Simulation summary

Task: estimate the TASK result for InAsSe3 (Pnma, No. 62).
Answer: calculated band gap 0.93 eV

Task: estimate the r2SCAN result for Zr5BC4 (I4/m).
Answer: shear modulus 150 GPa and Young's modulus 365 GPa

Task: estimate the an optimally tuned hybrid (PBE-based, with a spin-orbit correction) result for ZnIn2GeN4 (I-4, No. 82).
Answer: calculated excess of the least direct gap over the band gap, by the optimally tuned hybrid 0.00 eV

Q: What does ensemble Monte Carlo (on r2SCAN's valleys corrected by HSE06) give for MgInAlS4 (Imma, No. 74) (bands: hse06, direction: fastest, kelvin: 300, field: 100, length: 50)?
A: The maximum drift velocity of electrons is 2.27 10⁷ cm/s, the field at which electrons reach 90% of their maximum velocity is 68 kV/cm, the field at the electrons' peak velocity is 99 kV/cm, the fall of the electrons' velocity between the field of its maximum and twice that field is 21 %, the drift velocity of electrons at 100 kV/cm is 2.27 10⁷ cm/s and the mean energy of electrons at 100 kV/cm is 0.308 eV.

Q: What does G0W0@r2SCAN give for dimolybdenum carbide (Pn-3m, No. 224)?
A: The lifetime of electrons at 2 eV by G0W0 is 3.8 fs, the inelastic mean free path of electrons at 2 eV by G0W0 is 1.2 nm, the inelastic mean free path of electrons at 5 eV by G0W0 is 0.4 nm, the lifetime of holes at 2 eV by G0W0 is 3.5 fs and the inelastic mean free path of holes at 2 eV by G0W0 is 1.0 nm.

Task: estimate the r2SCAN with independent particles and HSE06's gap, where absorption reaches 1 per μm result for CaLa2ZnTi2O9 (P21/c) (gap: HSE06, wavelength: 589, thickness: 500) (remark: by direct transitions alone, 0.14 eV above the indirect gap).
Answer: photon energy at which absorption reaches 1 per μm 4.72 eV

Task: estimate the r2SCAN result for TaV3B6 (Amm2, No. 38).
Answer: volume 8.7 Å³ per atom

Task: estimate the r2SCAN result for KBa3Zr2Nb2O12 (P-4m2, No. 115).
Answer: spin polarisation of the current, negative for the minority spin 0.00 %, lowest plasma frequency of any direction 2.51 eV, highest plasma frequency of any direction 2.55 eV, resistivity times mean free path 32.6 10⁻¹⁶ Ω m², resistivity times mean free path, along the best axis 32.6 10⁻¹⁶ Ω m² and resistivity times mean free path, along the worst axis 32.6 10⁻¹⁶ Ω m²

Q: What does r2SCAN give for an ordered LiTa0.75Nb0.25O3(10-14) slab (R3, No. 146)?
A: The surface energy is 1.02 J/m².

Q: What does r2SCAN give for InAlN2 (P-4m2)?
A: The bulk modulus is 173 GPa.

Q: What does TASK give for Cd3In2Si2P4S4 (P-4, No. 81)?
A: The calculated excess of the least direct gap over the band gap in TASK is 0.00 eV.

Q: What does r2SCAN give for Sr4V3C3Cl4F4 (Cmcm) (wavelength: 555, thickness: 200)?
A: The least plasma energy over polarisations is 0.01 eV, the ratio of the second-greatest to the greatest of the three principal plasma energies is 0.99, the reflectance at 555 nm is 18 %, the plasmonic quality −ε1/ε2 at 555 nm is 0.00, the lightness L* is 48 and the redness a* is -2.

Q: What does r2SCAN+DMFT at 600 K with a fixed double counting, paramagnetic, with an assumed rate for phonons give for CoPt (I4_1/amd, No. 141) (double counting: fixed, bands: r2scan, kelvin: 600)?
A: The resistivity at 600 K by DMFT is 34 μΩ cm.

Task: estimate the r2SCAN result for LiVRuGe (F-43m, No. 216).
Answer: volume 12.9 Å³ per atom

Task: estimate the r2SCAN result for a Hf2ZrN4(001) slab (Cmcm, No. 63).
Answer: surface energy 1.57 J/m²

Task: estimate the r2SCAN result for Ca3Be3Te2O12 (Ia-3d, No. 230).
Answer: bulk modulus 152 GPa